Ca3MgIn (Cmcm), (001) surface, 10.9 Å film
functional: DFT (PBEsol)
work function: 3.11 eV

MgSc2Pt2 (#127), (100) surface, 7.5 Å film
functional: TM
work function: 3.56 eV

Pt3Cu4 (C2/m), (100) surface, 5.2 Å film
functional: MGGAC
work function: 4.79 eV

Ag2In3 (P4/mbm), (100) surface, 7.5 Å film
functional: DFT (PBEsol)
work function: 4.29 eV

BaMgAu, film, in (101) orientation,, about 12 Å thick (on the ordered crystal's own axes), with Si for the outermost Au
functional: HSE06 hybrid DFT
work function: 3.48 eV

V2MoTe6 (#12), two-dimensional structure, 2 layers
functional: r2SCAN+D3(BJ)
work function: 4.75 eV

ScAg4 (#87), (110) surface, 4.6 Å film
functional: r2SCAN+SOC
work function: 4.07 eV

Ni3P (Cmcm), (001) surface, 9.9 Å film
functional: r2SCAN+rVV10
work function: 4.18 eV

La2NiSn4 (Amm2), (110) surface, 8.0 Å film
functional: r2SCAN meta-GGA
work function: 3.56 eV

PtAl3 (#62), (110) surface, 7.6 Å film
functional: DFT (PBEsol)
work function: 4.26 eV

HfZr2C3, film, in (10-10) orientation,, about 11 Å thick ({211} on the underlying cubic axes)
functional: r2SCAN meta-GGA
work function: 3.54 eV

TiPdNiGa (#216), (110) surface, 8.5 Å film
functional: vdW-DF-cx
work function: 4.38 eV

HfNiP (P63/mmc), (11-20) surface, 5.5 Å film
functional: MS-PBEl
work function: 4.16 eV

Ca2Au6Sb (P-3m1), (10-10) surface, 16.5 Å film
functional: r2SCAN+rVV10
work function: 3.91 eV

SrMgZnGa2 (#119), (100) surface, 8.7 Å film
functional: optB88-vdW
work function: 3.05 eV

VWSi4 (P4/mmm), (101) surface, 8.8 Å film
functional: r2SCAN meta-GGA
work function: 5.05 eV

Ca2Y2Au3 (#166), (10-11) surface, 8.5 Å film
functional: DFT (PBEsol)
work function: 2.93 eV

HfAsP (#129), (100) surface, 14.3 Å film
functional: DFT (PBEsol)
work function: 4.31 eV

TiPdAl (#194), (10-10) surface, 7.7 Å film
functional: r2SCAN+SOC
work function: 4.83 eV

NiAs-type niobium(II) sulfide, (11-20) surface, 4.9 Å film
functional: DFT (PBEsol)
work function: 3.77 eV

Eu5Pd2 (#15), (100) surface, 8.2 Å film
functional: DFT (PBEsol)
work function: 2.46 eV

Pt2Ni (I41/amd), (001) surface, 17.1 Å film
functional: DFT (PBEsol)
work function: 5.50 eV

Pt2SnBi, film, in (001) orientation,, about 15 Å thick ({10-10} on the underlying hexagonal axes)
functional: N12
work function: 3.81 eV

Sc2SiSe (#63), (001) surface, 3.7 Å film
functional: DFT (PBEsol)
work function: 3.40 eV